Calculated properties

* Si dangling bond (backed by three C) with added OH near the interface of nitrided SiO2 on the polar faces of 4H-SiC, 0.7 Å into 4H-SiC from interface 1, Si face (0001) of 4H-SiC against nitrided SiO2: HISS (remark: one site in one model; shallow levels aren't counted; a lower structure may be missing; its depth differs with its charge) energetically favoured defect charge q throughout the energy gap of 4H-SiC 0.00 e